{"compound": "bilayer of α-In2Se3-type Al2Se3 (fourfold side down) in AbBcA CaAbC stacking", "system": "stacking listed bottom to top, anions in uppercase", "method": "optB86b-vdW", "remark": "not checked against measurements; rough, as the gap is nearly or fully closed; sensitive to the choice of valence shells", "ΔE relative to AbBcA BcCaB stacking [meV per unit cell]": 6.28, "interlayer spacing d (between the facing atomic planes) [Å]": 3.290}